Computed values

According to r²SCAN, N on O's site next to a vacancy of La in rhombohedral LaAlO3 (space group R-3c) (in its lowest form at each charge) (remark: rough, as the host's stress is far from linear; its two charges lie on unlike sites or axes; not checked against measurements) has a pressure coefficient of ε(+2/+1) − E_V of -21 meV/GPa and a pressure coefficient of the (+2/+1) transition level relative to the conduction band, as depth below the CBM of 15 meV/GPa.
According to HSE, Mg replacing Si neighboring a Na interstitial in quartz (SiO2) (space group P3_221, #154) (lowest-energy configuration for each charge state) (remark: depends on the cell's size; not checked against measurements) has a pressure coefficient of ε(0/-1) − E_V of -16 meV/GPa and a pressure coefficient of the (0/-1) transition level relative to the conduction band, as depth below the CBM of 121 meV/GPa.